Within GGA-PBEsol, Fe substituting for Ni (site 2 of 2) in RhNi4Cu15 (P4/mmm) (12.5% Fe) is found to have a N(E) within ~0.4 eV of E_F of 0.763 states/eV per atom, a spin polarization P close to the Fermi level of -13.40 %, a total magnetic moment per cell of 3.142 Bohr magnetons and a largest local spin magnetic moment μ_spin of 2.757 Bohr magnetons.